Within DFT (PBE), the neutral Va(Nb) defect (next to 4 C and 2 O) in Nb2OC in Imm2 (36-atom cell, from the pure elements) (remark: doubtful: it includes the strain energy of another functional's geometry) is found to have a formation enthalpy of 3.54 eV. Within DFT (PBEsol), a neutral Sb vacancy in rock-salt YSb in Fm-3m (32-atom cell, Y-rich) is found to have a formation enthalpy of 0.73 eV. The neutral Va(O) defect (next to 1 Mn and 2 Si) in MnSiO4 in Cmmm (36-atom cell) was studied in DFT (PBE) (remark: doubtful: the moment doesn't fit the electron count, so bands are partly filled on this k-mesh), where its net spin magnetisation per cell equals 0.806 μ_B and its maximum local spin moment equals 2.917 μ_B. The (11-20) surface plane of Li4Mg2AuGa in R3m (9.2 Å film) was studied in RPBE+D3, where its work function Φ equals 3.54 eV. The (010) surface of PdNiGe2 in Pmn21 (5.6 Å film) was studied in DFT (PBEsol), where its density of states within about 0.2 eV of the Fermi energy equals 0.656 states/eV per atom. Sb4Te3Se3 in P1 was studied in DFT-LDA, where its unit cell dimension a equals 4.129 Å, its length of lattice vector b equals 7.120 Å and its cell parameter along the c axis equals 9.927 Å. Within r2SCAN meta-GGA, an atomically thin sheet of BiSbSTe2 is found to have a CBM depth below vacuum of 4.38 eV. Within DFT (PBEsol), the neutral Va(Cu) defect in SrCuSb in P63/mmc (24-atom cell, from the pure elements) is found to have a formation enthalpy of 0.28 eV. LiCuO2 in C2/m was studied in DFT (PBEsol) (remark: doubtful), where its computed lowest direct band-gap energy E_dir equals 0.657 eV. Within DFT (PBEsol), MnFe2Co3P3 in Amm2 is found to have a maximum local spin moment of 2.703 μ_B and a ΔH_mix relative to MnCoP (P-62m) and FeCoP (P-62m) of -6.495 meV per atom. Within PBE0@PBE, the (110) surface plane of pyrite-type ZnSe2 (8.8 Å film) is found to have a computed lowest direct band-gap energy E_dir of 2.611 eV. The (100) surface plane of MgCd4Se5 in I-4m2 (4.3 Å film) was studied in DFT (PBEsol), where its surface energy γ equals 0.32 J m-2.